Calculated properties

Compound & Space group & Method & Result \\
\hline
C14H15NO2 & P-1 & r2SCAN+rVV10 shifted to the HSE06 gap & photon energy at which the direct absorption coefficient reaches 1 μm⁻¹ 3.74 eV; calculated optical absorption onset relative to E$_{g}$ 0.06 eV; photon energy at which the direct absorption coefficient reaches 10 μm⁻¹ 3.75 eV; α at 589 nm (direct transitions only) 0.00 per μm; maximum theoretical PV efficiency for a 0.5-micrometer-thick absorber (direct absorption only) 0.4 % \\
nitrogen oxychloride & P2$_{1}$/c & r2SCAN+rVV10 & E$_{hull}$ 121 meV atom⁻¹; atomisation energy per atom 3.06 eV per atom; D$_{calc}$ 1.98 g/cm^3 \\